Computed values

Crystal	Symmetry	System	Functional	Remark	Work function Φ [eV]
Co2Ni3Al2	C2/m	(100) surface, 11.2 Å film	HISS	doubtful	4.1
TiZr2Ge2(101) surface	P4/mbm, no. 127	thickness t = 11.6 Å	r²SCAN+SOC	-	3.7
InAu4Sc2Mg	-	(11-20) surface slab, ~12 Å thick ({110} of the parent cubic lattice)	optB88-vdW	-	4.3
Fe2YbGe2(100) surface	I4/mmm, no. 139	thickness t = 5.8 Å	HISS	doubtful	3.9
GaNi2Sc3(101) surface	P4/mmm, no. 123	thickness t = 12.0 Å	OFR2	-	3.6
ScTiNi	Pnma	(001) surface, 7.3 Å film	vdW-DF2	-	3.4
NiIr2Ge4(001) surface	C2/m, no. 12	thickness t = 11.1 Å	HISS	-	4.8
Ni2Ti13(110) surface	P-1, no. 2	thickness t = 8.3 Å	HISS	-	3.6